Computed values

Mg2Ni3Si Laves phase | r2SCAN+rVV10 | D(E) averaged from about 0.4 eV below to about 0.4 eV above EF 0.413 states/eV per atom
MgLu2Ge2 (space group P4/mbm, no. 127), In at the Ge position, site fraction 1/12 | HISS | D(E) averaged from about 0.4 eV below to about 0.4 eV above EF 0.233 states/eV per atom
TiCo (space group Cmcm, no. 63) | HSEsol | D(E) averaged from about 0.4 eV below to about 0.4 eV above EF 0.296 states/eV per atom
Ti3Ta2Al2C3 (space group R3m, no. 160), neutral Ti vacancy defect (site 2 of 3), 40-atom supercell | HSE06 | D(E) averaged from about 0.4 eV below to about 0.4 eV above EF 0.260 states/eV per atom